{"formula": "intermetallic Ti6PdPt", "sg": "Pm-3, cubic", "case": "(110) biaxial strain, ε = +2.25%", "xc": "HSE06", "density of states within about 0.2 eV of the Fermi level [states/eV per atom]": 0.822, "energy relative to the unstrained cell [meV/atom]": 8.782, "mean in-plane stress, positive in tension [GPa]": 3.825}
{"formula": "Hf2BSe MAX phase", "xc": "SCAN+rVV10", "density of states within about 0.2 eV of the Fermi level [states/eV per atom]": 0.382}
{"formula": "intermetallic MoNi5", "sg": "P-62m, hexagonal", "xc": "LAK", "density of states within about 0.2 eV of the Fermi level [states/eV per atom]": 1.108}
{"formula": "intermetallic SrAl2", "sg": "I41/amd, tetragonal", "xc": "r²SCAN", "density of states within about 0.2 eV of the Fermi level [states/eV per atom]": 0.595, "Drude plasma energy (mean over directions) [eV]": 3.949, "Drude plasma energy (in the basal plane) [eV]": 4.345, "Drude plasma energy (along c) [eV]": 3.005, "resistivity times mean free path, ρλ (mean over directions) [10⁻¹⁶ Ω m²]": 16.54, "resistivity times mean free path, ρλ (in the basal plane) [10⁻¹⁶ Ω m²]": 13.50}
{"formula": "lanthanum indium nitride (LaInN)", "sg": "P4/nmm, tetragonal", "xc": "r²SCAN+rVV10", "remark": "doubtful", "density of states within about 0.2 eV of the Fermi level [states/eV per atom]": 0.750}
{"formula": "intermetallic CdPtSn", "sg": "F-43m, cubic", "xc": "HSE06", "density of states within about 0.2 eV of the Fermi level [states/eV per atom]": 0.341, "mean Fermi velocity [10⁵ m/s]": 12.50}
{"formula": "PbSi3CGe3", "sg": "R3m, rhombohedral", "xc": "MS2", "density of states within about 0.2 eV of the Fermi level [states/eV per atom]": 0.038}
{"formula": "intermetallic RuCoNiAl3", "sg": "P4mm, tetragonal", "case": "(001) biaxial strain, ε = +2%", "xc": "PBEsol", "density of states within about 0.2 eV of the Fermi level [states/eV per atom]": 0.418, "Drude plasma energy (mean over directions) [eV]": 3.981, "Drude plasma energy (in the basal plane) [eV]": 4.256, "Drude plasma energy (along c) [eV]": 3.364, "resistivity times mean free path, ρλ (mean over directions) [10⁻¹⁶ Ω m²]": 16.11, "resistivity times mean free path, ρλ (in the basal plane) [10⁻¹⁶ Ω m²]": 13.39}
{"formula": "beta-LiAl", "sg": "Fd-3m", "xc": "r²SCAN+D3(BJ)-ATM", "density of states within about 0.2 eV of the Fermi level [states/eV per atom]": 0.153, "mean Fermi velocity [10⁵ m/s]": 5.206, "Drude plasma energy (mean over directions) [eV]": 2.494, "resistivity times mean free path, ρλ (mean over directions) [10⁻¹⁶ Ω m²]": 42.59}
{"formula": "Ta4C3Si", "sg": "Pmm2", "case": "on the lattice of Mo4C3Si", "xc": "HISS+SOC", "density of states within about 0.2 eV of the Fermi level [states/eV per atom]": 0.483}
{"formula": "intermetallic WCu5", "sg": "R32, rhombohedral", "xc": "r²SCAN", "density of states within about 0.2 eV of the Fermi level [states/eV per atom]": 0.500, "spin polarisation near the Fermi level [%]": 29.95, "largest spin moment on one atom [μB]": 0.698}
{"formula": "Sr2Mg2Pt2Si3Ge", "sg": "C2", "xc": "HSE03", "remark": "doubtful", "density of states within about 0.2 eV of the Fermi level [states/eV per atom]": 0.326}
{"formula": "intermetallic Hf5Ni", "sg": "P4/mmm, tetragonal", "xc": "LDA", "density of states within about 0.2 eV of the Fermi level [states/eV per atom]": 1.044}
{"formula": "intermetallic Ti2V", "sg": "P-3m1, trigonal", "xc": "rev-vdW-DF2", "density of states within about 0.2 eV of the Fermi level [states/eV per atom]": 1.856, "mean Fermi velocity [10⁵ m/s]": 2.250}
{"formula": "L12 NbCo3", "sg": "Pm-3m", "xc": "rVV10", "density of states within about 0.2 eV of the Fermi level [states/eV per atom]": 0.957, "mean Fermi velocity [10⁵ m/s]": 2.579}
{"formula": "zirconium niobium nitride (ZrNb3N4)", "sg": "I4/mmm, tetragonal", "xc": "r²SCAN+SOC", "density of states within about 0.2 eV of the Fermi level [states/eV per atom]": 0.455}
{"formula": "NbW3CN3", "sg": "Pmm2, orthorhombic", "xc": "r²SCAN-L", "density of states within about 0.2 eV of the Fermi level [states/eV per atom]": 0.409}
{"formula": "intermetallic Zr2Fe2Al", "sg": "Immm, orthorhombic", "case": "uniaxial strain ε = +3% along [100]", "xc": "r²SCAN", "density of states within about 0.2 eV of the Fermi level [states/eV per atom]": 0.638, "energy relative to the unstrained cell [meV/atom]": 6.004, "uniaxial stress, positive in tension [GPa]": 4.093}
{"formula": "intermetallic NbW3", "sg": "P42/mmc, tetragonal", "xc": "optB88-vdW", "density of states within about 0.2 eV of the Fermi level [states/eV per atom]": 0.696}
{"formula": "HfTiSb", "sg": "P4/nmm", "xc": "r²SCAN", "density of states within about 0.2 eV of the Fermi level [states/eV per atom]": 0.581, "Drude plasma energy (mean over directions) [eV]": 3.679, "Drude plasma energy (in the basal plane) [eV]": 4.146, "Drude plasma energy (along c) [eV]": 2.495, "resistivity times mean free path, ρλ (mean over directions) [10⁻¹⁶ Ω m²]": 16.01, "resistivity times mean free path, ρλ (in the basal plane) [10⁻¹⁶ Ω m²]": 12.85}
{"formula": "dihafnium sulfide", "sg": "P-3m1, trigonal", "xc": "optB88-vdW", "density of states within about 0.2 eV of the Fermi level [states/eV per atom]": 0.267, "mean Fermi velocity [10⁵ m/s]": 4.864}
{"formula": "HgSnAsSb", "sg": "R3m", "xc": "HSE06", "density of states within about 0.2 eV of the Fermi level [states/eV per atom]": 0.037}
{"formula": "intermetallic Ca2PdSn3", "sg": "Cm, monoclinic", "xc": "vdW-DF3-opt1", "density of states within about 0.2 eV of the Fermi level [states/eV per atom]": 0.443}
{"formula": "intermetallic Mo2MnVPt4", "sg": "Cmmm, orthorhombic", "xc": "r²SCAN", "remark": "doubtful", "density of states within about 0.2 eV of the Fermi level [states/eV per atom]": 0.632, "spin polarisation near the Fermi level [%]": -5.02, "largest spin moment on one atom [μB]": 3.687}